a-SiO2 slab with 4.1 surface OH per nm², reaction O-H* + Ru(tmm)(CO)3 → O-Ru(CO)3(tmm·H)* (Ru(tmm)(CO)3 = tricarbonyl(trimethylenemethane)ruthenium) at a full inhibitor layer of butyltrihydroxysilane (bound by Si(nBu)(OH)3 + H* → SiC4H11O2* + H2O; 2.8 per nm²), less one molecule per cell,, surface cell area 1.45 nm² | ωB97M-V//r²SCAN+rVV10 (remark: not checked against measurements; one patch of a glass that a learned potential made; the slab has a lower form) | transition-state energy relative to the separated reactants: 0.27 eV | surface reaction barrier starting from the adsorbed state: 0.98 eV | inhibitor-induced shift in transition-state energy (inhibited minus uninhibited surface, each at its best site): 0.14 eV | final-state energy with products adsorbed, relative to reactants at infinite separation: -0.83 eV